Computed values

gaseous IrH2Cl2 (name: dichlorodihydridoiridium) was studied in ωB97M-V without VV10//ωB97X-D3(BJ) (remark: not checked against measurements), where its static isotropic electronic polarizability α_iso equals 10.8 Å³.